Computed values

According to ωB97M-V//ωB97X-D3(BJ), gaseous CuF (name: copper monofluoride) has a contribution of copper 3d atomic orbitals to the molecular orbital that loses an electron on vertical ionization of 58 %, a contribution of fluorine 2p atomic orbitals to the molecular orbital that loses an electron on vertical ionization of 25 %, a contribution of copper 4s atomic orbitals to the molecular orbital that loses an electron on vertical ionization of 14 % and a root-mean-square orbital radius r_rms of the electron removed by vertical ionization of 1.1 angstrom.

At the ωB97M-V//ωB97X-D3(BJ) level, gaseous CuH(vtms) (name: hydrido(vinyltrimethylsilane)copper) shows a contribution of copper 3d atomic orbitals to the molecular orbital that loses an electron on vertical ionization of 37 %, a contribution of hydrogen 1s atomic orbitals to the molecular orbital that loses an electron on vertical ionization of 31 %, a contribution of copper 4s atomic orbitals to the molecular orbital that loses an electron on vertical ionization of 27 % and a root-mean-square orbital radius r_rms of the electron removed by vertical ionization of 1.4 angstrom.